Computed values

* Si, Sb–N complex (Sb_Si–N_Si), charge 0, C3v symmetry: RPBE at r²SCAN's lattice mean bond length d_N–Si from the defect N to its 3 nearest Si atoms (64-atom host supercell, 1×1×1 k-mesh) 1.851 Å